alpha-iron, (001) surface, d_slab = 12.6 Å; DFT-PBEsol; E_surf 3.02 J/m² [experiment: Fe (Im-3m): mean surface energy = 1.95 J/m²]
TiTaSi4 (space group F222), (110) surface, 8.3 Å film; rSCAN (remark: doubtful: it includes the strain energy of another functional's geometry); E_surf 2.53 J/m²
RhCuAl4 (space group I422), (100) surface, d_slab = 9.0 Å; DFT-PBE (remark: doubtful); E_surf 1.58 J/m²
GaAlSb2 (space group R3m), (11-20) surface, d_slab = 4.4 Å; DFT-PBEsol (remark: doubtful: it includes the strain energy of another functional's geometry); E_surf 0.50 J/m²
VMoGe4 (space group P2_1/m), (010) surface, d_slab = 6.9 Å; PW91 (remark: doubtful: it includes the strain energy of another functional's geometry); E_surf 1.56 J/m²
zinc-blende ZnS, (110) surface, d_slab = 3.8 Å; DFT-PBE (remark: doubtful: it includes the strain energy of another functional's geometry); E_surf 0.31 J/m²
GeSiO4 (space group Pmn2_1), (100) surface, d_slab = 4.2 Å; PET-OMAD-S (machine-learned potential); E_surf 2.32 J/m²
Cd3SSe2 (space group I-4m2), (100) surface, d_slab = 6.5 Å; PET-OMAD-S (machine-learned potential); E_surf 0.39 J/m²
hexagonal niobium diboride, (11-20) surface, d_slab = 7.7 Å; WC (remark: doubtful: it includes the strain energy of another functional's geometry); E_surf 2.97 J/m²
LiCoAs (space group P4/nmm), (001) surface, d_slab = 6.1 Å; DFT-PBEsol; E_surf 0.44 J/m²
wurtzite AlAs (space group P63mc), (11-20) surface, 4.0 Å film; DFT-PBE; E_surf 0.55 J/m²
ZrTa2C3 (space group Immm), (010) surface, d_slab = 4.6 Å; DFT-PBE; E_surf 1.71 J/m²